Q: What does DD-PBE0 on HSE06 geometries give for Y on La's site in hexagonal La2O3 [P-3m1] (charge -1, spin 1/2, about Cs symmetry, nucleus: La with 7 O at 2.32 to 2.75 Å, 3.87 Å from the atom with the most spin) (remark: hardly checked against measurements for such a metal; the defect's images may have set the spin's place; the orbital term is left out, and may be large; the isotropic part lacks core polarization)?
A: The isotropic ¹³⁹La hyperfine coupling a is 14.7 MHz and the axial ¹³⁹La hyperfine coupling b (A∥ = a + 2b) is 0.35 MHz.

Task: estimate the TASK on r2SCAN geometries result for Si3Ge (P-4m2) with Sb on 1.04% of the Si sites (3.8×10²⁰ cm⁻³) (ordered alloy, periodic array of neutral dopants, site beside 2 Si and 2 Ge, at the undoped r2SCAN lattice, site symmetry mm2, no spin-orbit coupling) (remark: not checked against measurements; another form is close in energy, and other methods may prefer it).
Answer: shift of the valence band edge on doping (aligned at the host's cores) -0.022 eV, spectral weight kept by the valence band edge 100 %, share of the valence band edge on Sb 1.3 %, shift of the conduction band edge on doping (aligned at the host's cores) -0.052 eV, spectral weight kept by the conduction band edge 100 % and share of the conduction band edge on Sb 1.9 %